r2SCAN meta-GGA run on amorphous InGaZnO4 (cooled at 270 K/ps), O atom (bonded to 1 In and 2 Ga; 3.32 Å from the defect) at an O vacancy (charge +2; the missing O was bonded to 3 In; nearest metals In at 2.3 Å, In at 2.5 Å, In at 2.7 Å, In at 3.2 Å and Ga at 3.5 Å) (remark: not checked against measurements; a learned potential made the glass; without the cell's charged background, about 0.2 eV higher per unit of positive charge; with the core hole its sign may differ) finished: initial-state O 1s core-level shift (CLS) from the mean O binding energy in the defect-free film = 0.20 eV, ΔEB(O 1s, initial state) with respect to the same site in the defect-free cell = 0.14 eV